First-principles data

monoclinic K₂NiPtO₆ (C2/c) was studied in r2SCAN+U, where its maximum atomic magnetic moment μ_max equals 0.46 Bohr magnetons, its net magnetization equals 0.00 T and its energy by which FM order is favored over the best competing order equals -2 meV per magnetic atom.

triclinic TlYI₄ (P1̄) was studied in r²SCAN, where its magnetic moment equals 0.0 μB per atom.

a (001)-oriented orthorhombic YTeCl surface (Pmmn) was studied in r2SCAN+rVV10, where its VBM depth below vacuum equals 5.6 eV.

monoclinic KSi₂O₄Cl (C2/m) was studied in r2SCAN+rVV10, where its D_calc equals 2.02 g cm⁻³, its energy relative to the most stable decomposition products equals 63 meV per atom and its cohesive energy (E_coh) equals 5.71 eV/atom.